DFT results

- Al solute at the Σ5(310)[001] STGB in bcc Mo, 1 solute atom per 0.78 nm²: RPBE (remark: the same calculation in r2SCAN missed its lab check) segregation energy at the most stable site, relative to a substitutional site in bulk Mo (negative = favorable segregation) -0.12 eV
- isolated neutral V–Y diatomic system, CM-frame energies, classical scattering off the repulsive wall of the lowest electronic state found: scalar-relativistic r2SCAN (remark: not checked against measurements) σMT(E = 100 eV) 3.87 Å², σMT(E = 300 eV) 2.43 Å², σMT(E = 1000 eV) 1.31 Å², σMT(E = 3000 eV) 0.649 Å²
- aqueous conversion of [Sc(NH3)(OH)(H2O)4]²⁺ (octahedral, singlet) to [Sc(NH3)(OH)(H2O)6]²⁺ (square antiprismatic, singlet), atom balance closed with H2O(liq): ωB97M-V/SMD//B3LYP-D4 with 12 explicit outer waters and a learned potential's vibrations (remark: not checked against measurements; unsure by about 10 kJ/mol) Gibbs energy change under standard-state conditions at 25 °C 25.0 kJ mol⁻¹
- monoclinic ZrO2 (P21/c) alloyed with Y and Nb at 3.12% and 3.12% of the metal sites, respectively, zero stress, one Zr30YNbO64 special quasirandom structure (SQS): r2SCAN+rVV10 average Born effective charge of Y 3.99 e, average Born effective charge of Zr 5.31 e, average Born effective charge of Nb 6.25 e, average Born effective charge of O -2.65 e
- polar orthorhombic (Pca21) Hf0.5Zr0.5O2 with Dy on 18.8% of the cation sites and compensating vacancies on 4.69% of the O sites, stress-free, one quasi-random Hf13Zr13Dy6O61 cell: PBEsol (remark: not checked against measurements; the polar phase is strongly distorted; a more distorted form of the stress-free polar phase is lower) mean optical dielectric constant 5.09
- the gas-phase reaction SeH2 + NH3 → SeH(NH2) + H2: PBE0-D3(BJ) (remark: not checked against measurements; the barrier from the reactants' complex may be much higher) single-step enthalpy of the transition state relative to separated reactants at 298 K 282.7 kJ mol⁻¹, S(TS) − ΣS(separated reactants) at 298 K and 1 bar, one step -143 J/(mol K)
- P42/nmc tetragonal modification of ZrO2, on a (011) polar-phase template at 0% epitaxial strain, each phase in its own minimum-energy orientation: PBEsol (remark: not checked against measurements) mean optical dielectric constant 5.55
- amorphous InGaZnO_x (In/Ga/Zn molar ratio 1/3/2), Zn atom (bonded to 5 O at 1.88 to 2.29 Å), melt-quench model no. 2, without defects: r2SCAN with semicore states (remark: such values missed their lab check; a learned potential made the glass) ⁶⁷Zn quadrupolar coupling constant C_Q -26.4 MHz
- Y2Al3Si2 [C2/m], r2SCAN structure, axes b < c < a: PBEsol + Boltzmann transport with a constant relaxation time (remark: the same calculation in r2SCAN missed its lab check on Hall coefficients for a constant mean free path) directionally averaged low-field Hall coefficient R0 at T = 295 K 4.89 ×10⁻¹⁰ m³/C
- gaseous ScCl2(SMe), name: dichloro(methanethiolato)scandium: ωB97X-D3(BJ) ZPE correction 1.137 eV, lowest harmonic wavenumber ν̃_min 51 1/cm, harmonic wavenumber of the highest-frequency mode 3178 1/cm
- extra hydrogen atom in an interstitial position near the (001) Si/SiO2 boundary (atomistic model 3), 5.6 Å from interface 1 in a-SiO2, bonded to 1 O for q = +1 and to 1 Si for q = -1: TASK (remark: one site in one model; a lower state of another sort isn't counted; its depth differs with its charge; the same calculation in HSE06 missed its lab check) effective correlation energy U for defect charge q = 0 -1.49 eV
- amorphous InGaZnO_x (In/Ga/Zn molar ratio 1/1/4), Ga atom (bonded to 4 O; 3.06 Å from the defect) at interstitial H (charge +1; as a hydroxyl; nearest metals Ga at 2.5 Å, Zn at 2.5 Å, Zn at 2.5 Å, Zn at 2.6 Å and Zn at 2.9 Å): LAK on r2SCAN geometries (remark: such values missed their lab check; a learned potential made the glass) NQCC C_Q for Ga-71 -14.1 MHz
- C2H5 adsorbed on Ir(111): optB88-vdW//rev-vdW-DF2 (remark: the same calculation in rev-vdW-DF2 missed its lab check) formation energy (reference species: CH4(g), H2(g)) 0.75 eV
- one Sn atom on free-standing monolayer 1H-WSe2 with one W vacancy: rev-vdW-DF2 on r2SCAN+rVV10 geometries (remark: not checked against measurements; assumes that the spin changes freely; leaving the opening costs more) activation energy for penetration of the sheet from its lowest-energy site 1.88 eV
- wurtzite Al0.75Sc0.25N with La on 16.7% of the cation sites, (0001) film at -2% biaxial strain, one quasi-random Al28Sc12La8N48 cell: r2SCAN+rVV10 density 4.259 g/cm³, effective polar phonon frequency normal to the c axis 489 1/cm, effective polar phonon frequency along c 438 1/cm
- vapor-phase elimination of atomic Br from MoCl4Br to give MoCl4: PBE0-D3(BJ)//ωB97X-D3(BJ) (remark: not checked against measurements) dissociation energy at 0 K 1.29 eV
- the reaction AlH(CH3)2Cl* + Ti(CH3)Cl2* → Al(CH3)2Cl* + TiH(CH3)Cl2* on Al-terminated γ-TiAl(110): harmonic transition-state theory on rev-vdW-DF2 (remark: this method missed its lab check on barriers; the saddle is only one stage's, and another may be higher; the barrier may be far too high, as the path may not begin at the reactant's lowest pose; the path may not begin at the reactant's pose; DFT didn't follow the whole path) log10(k_rev/s⁻¹) at 300 °C, per site at unit coverages 5.3
- substrate-free film of 7 cation planes cut parallel to (100) from a halite-type MgO crystal (Fm-3m), 3×3 cell, bare, doped with 1 Ca for Mg per 79 Å² cell, dopants in the second cation layer: one-shot HSE06 on r2SCAN+rVV10 orbitals and geometries (remark: not checked against measurements) solution energy (taking up rock-salt CaO and giving off rock-salt MgO) 1.096 eV per Ca
- Al2Zn2Ca [I4/mmm, No. 139], r2SCAN-relaxed structure: PBEsol ballistic conductance per unit area across the (001) plane 0.586 ×10¹⁵ S/m², ballistic conductance per unit area across the (100) plane 0.640 ×10¹⁵ S/m², ballistic conductance per unit area across the (110) plane 0.647 ×10¹⁵ S/m², ballistic conductance per unit area across the (101) plane 0.666 ×10¹⁵ S/m², ballistic conductance per unit area across the (111) plane 0.654 ×10¹⁵ S/m²
- dimerized Si(100)-(2×1) surface saturated with one H atom per dimer atom, acetic acid adsorbed, 1.18 nm² surface unit cell: ωB97M-V//r2SCAN+rVV10 (remark: not checked against measurements) energy of molecular adsorption, with negative values meaning bound -0.43 eV
- substitutional P on the Al site at the Σ5(310)[001] symmetric tilt grain boundary of CsCl-type NiAl, areal solute density 1.29 atoms/nm²: LAK + Landauer transport (remark: the same calculation in r2SCAN missed its lab check on pure metals' clean boundaries; may not be converged) additional specific resistance due to the solute 0.144 fΩ m², RA product 0.739 fΩ m², mean reflection coefficient for electrons 42.4 %, Landauer–Büttiker conductance per unit area 0.5741 ×10¹⁵ S/m²
- clean Si(001)-2×1, with one As atom just under the site, reaction SiH2Cl2(g) → SiHCl2* + H* (dissociative adsorption) at the two atoms of one dimer (bare Si and bare Si), 2.36 nm² cell: r2SCAN+rVV10 zero-point energy correction to the activation energy from the adsorbed state -0.01 eV, ZPE correction to the transition state energy, referenced to the separated reactants -0.01 eV, ZPE correction to the adsorption energy of the unreacted adsorbed state 0.00 eV, ZPE(product) − ZPE(separated reactants) 0.02 eV
- bare RuAl(110), B atom (in B2H4; bonded to 2 H and B, and to 2 Ru of the surface) of reacted B2H6 (split into B2H4 (on Ru) and 2 × H (on Ru)), coverage 1.00 per nm²: RPBE ΔSCF on r2SCAN+rVV10 geometries (remark: not checked against measurements; other products may be lower) B 1s core-electron binding energy shift (ΔCEBE) from B attached to 4 H and another B in an isolated B2H6 molecule, with the adsorbate-free slab's work function added -2.84 eV
- reaction RhCp(CO)2* → Rh(CO)2* + (Cp)* on Rh(111) precovered with 12.7 H per nm², 1.57 nm² surface supercell: RPBE//rev-vdW-DF2 (remark: DFT didn't follow the whole path; the clean surface's value is doubtful; it binds differently on the clean surface) transition-state destabilisation relative to the clean surface, both energies referenced to the gas (positive = less stable) 0.99 eV
- gas-phase dissociative ionization e⁻ + SiMe(SiH3) → Si(SiH3) + CH3⁺ + 2 e⁻: r2SCAN-D4//ωB97X-D3(BJ) (remark: not checked against measurements) 0 K thermochemical threshold energy 12.97 eV
- Pca2₁ HfO2 with 3.12% Ba on cation sites, compensated by vacancies on 1.56% of O sites, (111) film, +1% biaxial strain, Hf31BaO63 SQS cell, single domain, axis 1 = long axis, axis 3 ∥ P (fluorite reference): LDA (remark: not checked against measurements) elastic modulus C11 381 GPa, elastic modulus C22 374 GPa, elastic modulus C33 374 GPa, elastic modulus C23 123 GPa, elastic modulus C13 116 GPa, elastic modulus C12 144 GPa
- cobalt disilicide, B step (close-packed, with a triangular microfacet) on the (111) surface, fluorite phase, monolayer step from vicinal (221), unreconstructed 10.8 Å terraces topped by an intact Si-Co-Si triple layer, edge termination ranked second in stability by PBEsol at the middle of the chemical potential range, its most undercoordinated atom Si with 4 neighbors, 1 extra Si per repeat unit beyond bulk and terraces: LDA on rescaled PBEsol geometries (remark: rough, as it depends on the slab's thickness; such dipoles came out smaller than the few measured ones) step-induced dipole moment μ per edge repeat (μ > 0 lowers the work function) -0.037 D
- dissociation of adsorbed CH3C(C)C(C)CH2 into adsorbed CH2C(C)C(C)CH2 and H on Ru(10-15): r2SCAN+rVV10//rev-vdW-DF2 (remark: not checked against measurements) ΔrE for separately adsorbed species -0.23 eV
- Si(ads) as an atomic adsorbate on Al-terminated Al3Ti(110): optB88-vdW//rev-vdW-DF2 (remark: the same calculation in rev-vdW-DF2 missed its lab check) formation energy (reference species: SiH4(g), H2(g)) -0.13 eV
- In3Cs2 [I4/mmm, No. 139], r2SCAN-relaxed structure: r²SCAN (remark: its Fermi surface is small, so slight doping could change this greatly; it has a gap, or nearly one, in some functional, so may be no metal) average Fermi velocity 4.44 ×10⁵ m/s
- SiI2 adsorbed on Si-terminated ZrSi2(021) (axes c < a < b): detailed balance with unit sticking on optB88-vdW//rev-vdW-DF2 (remark: the same calculation in rev-vdW-DF2 missed its lab check on binding energies) log10 k_des (s⁻¹) at 200 °C -7.9, log10 k_des (s⁻¹) at 300 °C -3.6, log10 k_des (s⁻¹) at 400 °C -0.6
- tantalum nitride [P-6m2, No. 187], WC-type, (0001)[1-100] shear under a constant hydrostatic pressure of 8 GPa, other stress components relaxed, stress and strain relative to the hydrostatic state: r²SCAN strain perpendicular to the slip plane at a shear strain of 1.4% 0.0 %, strain perpendicular to the slip plane at a shear strain of 3.5% 0.1 %, strain perpendicular to the slip plane at a shear strain of 7% 0.2 %, strain perpendicular to the slip plane at a shear strain of 10.5% 0.5 %, strain perpendicular to the slip plane at a shear strain of 14% 0.9 %, strain perpendicular to the slip plane at a shear strain of 16.4% 1.1 %